First-principles data

BInN2 [P-6m2, no. 187] was studied in rev-vdW-DF2, where its average volume per atom equals 15 Å^3/atom.